DFT results

formula  symmetry  method  ρλ product [10⁻¹⁶ Ω m²]  resistivity–mean free path product along the most favorable axis [10⁻¹⁶ Ω m²]  resistivity × electron MFP, worst axis [10⁻¹⁶ Ω m²]  spin polarization P of the electric current (P < 0 for minority spin) [%]
TaGe  No. 198  r2SCAN  16.8  16.8  16.8  0.00